- Bi2CdZnO4Cl2 [Pm]: r2SCAN+D4 magnetic moment per atom 0.00 μB/atom
- Ba4PdPt3Si4 [R3]: DFT-PBEsol shear modulus μ 28 GPa, Young's modulus E 76 GPa
- InAl<sub>2</sub>N<sub>3</sub> [P6<sub>1</sub>, No. 169]: DFT-r2SCAN cell volume per atom 11.9 Å^3/atom
- Pb3GeO5 [Pmc21]: DFT-r2SCAN shear modulus μ 32 GPa, Young's modulus E 75 GPa
- LiGa2Al3O8 [P4332], (100) surface: DFT-r2SCAN surface energy 1.73 J m⁻²
- Ru<sub>3</sub>Ga [P6<sub>3</sub>/mmc, No. 194]: DFT-r2SCAN maximum on-site magnetic moment 0.77 Bohr magnetons, saturation magnetization 0.49 T, spin polarization ratio at the Fermi energy (absolute value) 29 %, ferromagnetic stabilization energy relative to the lowest competing magnetic order 11 meV per magnetic atom
- Sc<sub>6</sub>TaTe<sub>7</sub>I<sub>7</sub> [P-3, No. 147]: r2SCAN+D4 cell volume per atom 33.5 Å^3/atom
- NaSr<sub>7</sub>O<sub>7</sub>F [P2<sub>1</sub>3, No. 198]: DFT-PBEsol incompressibility 81 GPa
- SrCa2GeI2 [Fddd]: r2SCAN+rVV10 cell volume per atom 34.6 Å^3/atom
- La<sub>3</sub>Dy<sub>3</sub>Cu<sub>2</sub>Si<sub>2</sub>S<sub>14</sub> [P3, No. 143]: DFT-HSE06 (remark: 4f levels left out) calculated bandgap 2.65 eV
- 2H-WSeS [P6<sub>3</sub>mc, No. 186]: r2SCAN+rVV10 density ρ 8.45 g cm⁻³, decomposition energy ΔE<sub>d</sub> (compound minus competing phases) 7 meV/atom, cohesive energy E<sub>c</sub> 5.48 eV per atom
- Pb<sub>2</sub>Ge(SeO<sub>3</sub>)<sub>4</sub> [P2<sub>1</sub>/c, No. 14]: DFT-r2SCAN density ρ 5.92 g cm⁻³, decomposition energy ΔE<sub>d</sub> (compound minus competing phases) -6 meV/atom, cohesive energy E<sub>c</sub> 3.95 eV per atom; vs observed: Pb2Ge(SeO3)4 (monoclinic): density 6.036 g/cm³ (single crystal, calculated from X-ray cell)
- BaAu<sub>2</sub>SnS<sub>4</sub> [I222, No. 23]: DFT-r2SCAN magnetic moment per atom 0.00 μB/atom
- Ba<sub>4</sub>Pb<sub>2</sub>CuTi<sub>4</sub>TaNb<sub>2</sub>O<sub>22</sub> [P4/mmm, No. 123]: DFT-r2SCAN density ρ 6.33 g cm⁻³, decomposition energy ΔE<sub>d</sub> (compound minus competing phases) 42 meV/atom, cohesive energy E<sub>c</sub> 6.25 eV per atom
- Ca<sub>2</sub>SnS<sub>4</sub> [Cmmm, No. 65]: r2SCAN+rVV10 calculated bandgap 1.44 eV; vs observed: Ca2SnS4 (orthorhombic): band gap 2.32 eV
- ScFeB<sub>2</sub> [Pnma, No. 62], (011) slab: DFT-r2SCAN workfunction 2.76 eV